cubic ordered TiPtSn$_{0.25}$Si$_{0.75}$ in No. 215 / r²SCAN / hole mass (harmonic mean over directions): 0.685 m_e / shear modulus (Hill average): 73.71 GPa / Young's modulus (Hill average): 193.5 GPa / highest zone-centre vibration of the computed cell: 357.1 cm⁻¹ / energy of mixing from TiPtSn and TiPtSi in the F-43m structure: 22.13 meV/atom / Poisson's ratio (Hill average): 0.312
Ti3MoSi2 in Cmmm / GGA-PBEsol / density of states within about 0.2 eV of the Fermi level: 0.826 states/eV per atom / shear modulus (Hill average): 72.37 GPa / Young's modulus (Hill average): 189.8 GPa / Drude plasma energy (mean over directions): 3.582 eV / resistivity times mean free path, ρλ (mean over directions): 11.52 10⁻¹⁶ Ω m² / Poisson's ratio (Hill average): 0.311
trigonal ordered TaW$_{0.5}$Mo$_{0.5}$Se$_{4}$ in No. 156 / rVV10 / lowest optical phonon at the zone centre (negative if imaginary): 12.47 cm⁻¹
orthorhombic ZnCoHf in No. 63 / HSE / volume: 14.9 Å³/atom
orthorhombic Fe$_{2}$Mn$_{2}$YGdSi$_{4}$ in No. 21 / SevenNet-l3i5 (machine-learned potential) / shear modulus (Hill average): 58.07 GPa / Young's modulus (Hill average): 151.5 GPa / highest zone-centre vibration of the computed cell: 367.2 cm⁻¹ / energy of mixing from YMnFeSi2 and GdMnFeSi2 in the I-4m2 structure: -0.135 meV/atom / Poisson's ratio (Hill average): 0.304 / longitudinal speed of sound in a polycrystal: 5.774 km/s
tetragonal ordered Ba$_{0.25}$Ca$_{0.75}$Se in No. 123, under 6 GPa pressure / LDA / volume: 24.9 Å³/atom
trigonal ZnHg$_{2}$SSe$_{2}$ in No. 156 / HSE / calculated band gap: 0.36 eV
tetragonal AuPd$_{2}$Zr in No. 139 / r²SCAN / lattice constant a: 4.062 Å / lattice constant c: 8.103 Å / density: 12.45 g/cm³ / mean distance to the nearest neighbour: 2.869 Å